First-principles data

DFT-r2SCAN predicts that H interstitial in the interfacial region of Al2O3 on As-terminated (001) GaAs (in GaAs at a distance of 1.0 Å from its lower As-terminated (001) interface with Al2O3 (no. 2), 1-fold As-coordinated at q = +1, 1-fold at q = -1) (remark: one site in one model; shallow levels aren't counted) has an equilibrium trap charge state with the Fermi level at Ev of GaAs of 1 e and a lowest-energy charge state with the Fermi level at the GaAs CBM of -1 e.

DFT-r2SCAN gives a •As≡Ga3 dangling bond with an added F, near the interface of HfO2 on GaAs(110) (1.1 Å into the GaAs from interface 2, lower (110) face of GaAs against HfO2) (remark: one site in one model; shallow levels aren't counted; a lower structure may be missing; the passivant doesn't stay bonded at the defect; the defect moves or rebonds away from this site; its depth differs with its charge) an equilibrium trap charge state with the Fermi level at Ev of GaAs of -1 e and a lowest-energy charge state with the Fermi level at the GaAs CBM of -2 e.

DFT-HSE06 predicts that interstitial H near the interface of pseudomorphic In0.5Ga0.5P on GaAs(001) (5.3 Å into the In0.5Ga0.5P from interface 1, bonded to 1 P at charge +1, bonded to 1 Ga at charge -1) (remark: one site in one model; shallow levels aren't counted; its depth differs with its charge) has an equilibrium trap charge state with the Fermi level at Ev of GaAs of 1 e and a lowest-energy charge state with the Fermi level at the GaAs CBM of -1 e.